When the band of the rock of CH3 bonded to N (the 3rd highest in wavenumber of 3 such; 2 modes per cell) at the reacting site before the step O-H* + (O)2Hf(C5H5)(NMe2)* → (O)3Hf(C5H5)* + HNMe2 (earlier: HfCp(NMe2)3 binds at O-H and loses NMe2 as HNMe2, then the grafted group loses NMe2 as HNMe2 to another O-H) on a-SiO<sub>2</sub> (4.1 OH/nm²) (1.5 nm² surface cell) is calculated with PBEsol (remark: not checked against measurements; one small patch, and a learned potential made the glass; rough, from few k-points), the infrared intensity (per cell, summed over both in-plane directions) is 7.4 km/mol.